DFT results

formula & space group & theory & remark & volume [Å^3/atom] \\
\hline
ordered Sn0.875Ge0.125 & I-42m & GFN1-xTB (tight binding) & doubtful & 21 \\